DFT results

crystal & symmetry & system & expt. & method & remark & surface energy [J/m2] \\
\hline
CaMgTe2(11-20) surface & P3m1 & 11.8 Å thick & - & LAK & doubtful: it includes the strain energy of another functional's geometry & 0.33 \\
Cu3Al4(100) surface & C2/m & 8.7 Å thick & - & DFT (r2SCAN) & - & 1.10 \\
Hg2STe & R3m & (11-20) surface, 4.4 Å film & - & DFT-PBE & doubtful: it includes the strain energy of another functional's geometry & 0.03 \\
Si3C2Sn & P3m1 & (11-20) surface, 5.3 Å film & - & DFT-PBE & - & 0.70 \\
Co(111) surface & Fm-3m & 10.0 Å thick & Co (Fm-3m): mean surface energy = 1.95 J/m² (solid-vapour, near melting point) & LDA (VWN) & doubtful: it includes the strain energy of another functional's geometry & 2.74 \\
hexagonal CdSe(10-10) surface & - & 7.6 Å thick & - & DFT (LDA) & doubtful: it includes the strain energy of another functional's geometry & 0.44 \\
PbGeSSe(100) surface & Pmn21 & 4.1 Å thick & - & DFT (LDA) & doubtful: it includes the strain energy of another functional's geometry & 0.37 \\
ScAlN2(110) surface & P4/mmm & 10.7 Å thick & - & DFT (LDA) & - & 1.27 \\
nickeline (NiAs) & P63/mmc & (11-20) surface, 5.5 Å film & - & SevenNet-0 (machine-learned potential) & - & 0.88 \\
TiPdSi2(100) surface & Pmn21 & 7.8 Å thick & - & DFT (LDA) & doubtful: it includes the strain energy of another functional's geometry & 1.48 \\
CoNiGeSi(010) surface & Pmn21 & 16.0 Å thick & - & PET-OMat-S (machine-learned potential) & - & 1.85 \\
Cs3BrI2(100) surface & Cmmm & 9.4 Å thick & - & DFT-PBEsol & - & 0.13 \\